Simulation summary

elementary step Ir(CH2CHCH2)3* → Ir(CH2CHCH2)2(CH2CHCH)* + H* on NH-covered Ir(211) with 7.7 preadsorbed NH per nm², in-plane cell area 1.82 nm²
functional: rev-vdW-DF2
remark: the layer rearranges into a higher form than its reference, and a lower one may exist
C-H distance in the transition state (breaking bond): 1.51 Å
magnitude of the transition state's imaginary frequency (rigid slab): 693 cm-1
net Bader charge on the adsorbate in the transition state: -0.46 e
zero-point correction to the forward barrier: -0.15 eV

cyclo[C(O)CCH2CHCHCHCHCH]_ads → cyclo[C(O)CCH2CHCHCCHCH]_ads + H_ads at the rhodium (100) surface
functional: rev-vdW-DF2
C-H distance in the transition state (breaking bond): 1.52 Å
magnitude of the transition state's imaginary frequency (rigid slab): 769 cm-1
net Bader charge on the adsorbate in the transition state: -0.81 e
zero-point correction to the forward barrier: -0.13 eV

surface reaction (CH3)3CNH2* → CH3C(CH2)(CH3)NH2* + H* over Ru(0001) in the presence of 2.5 adsorbed acac groups per nm², 1.59 nm² cell, acac: acetylacetonate
functional: rev-vdW-DF2
C-H distance in the transition state (breaking bond): 1.58 Å
magnitude of the transition state's imaginary frequency (rigid slab): 918 cm-1
net Bader charge on the adsorbate in the transition state: 0.00 e
zero-point correction to the forward barrier: -0.15 eV